Simulation summary

Hf2TaSe6, 2D slab, +1.6% biaxial strain in its plane by DFT-PBE → avg. NN distance rNN 2.654 angstrom, thickness between the outermost atoms 3.190 angstrom, minimum first-shell coordination distance d_min of Se 2.626 angstrom, d_max from Se to its first coordination shell 2.703 angstrom
NbRe2 (P-3m1) by MACE-MPA-0 (machine-learned potential) → C11 321.2 GPa, C12 209.5 GPa, C13 152.3 GPa, C33 237.1 GPa, C44 6.13 GPa